Calculated properties

MACE-MPA-0 (machine-learned potential) gives the point defect Vac_Cu× (site 1 of 5) in Co₂NiCu₅ [Pmm2, #25] (vs. pure elements, 32 atoms/cell) a formation energy of 1.1 eV.

HSE06 hybrid DFT predicts that the point defect Hᵢ× in Ta₂Mo [I4/mmm, #139] (supercell of 27 atoms, under tantalum-rich conditions) (remark: doubtful: it includes the strain energy of another functional's geometry) has a formation energy of -0.6 eV.

PBEsol+D3(BJ) predicts that a neutral Mg vacancy (next to 2 Al and 10 Mg) in Mg14CuAl [P-6m2] (48-atom cell, from the pure elements) (remark: doubtful: it includes the strain energy of another functional's geometry) has a formation energy of 1.2 eV.

PET-OMAD-S (machine-learned potential) gives the point defect Vac_S× (6-fold site) in Sr₄GeS₅ [I4, #79] (vs. pure elements, 40 atoms/cell) a formation energy of 4.2 eV.